Simulation summary

| Formula | Space group | System | Functional | Strain-induced change in total energy [meV/atom] | avg. in-plane stress (+ = tension) [GPa] |
|---|---|---|---|---|---|
| lonsdaleite (C) | P6_3/mmc | -3% (10-10) biaxial strain | DFT-PBE | 43.74 | -42.80 |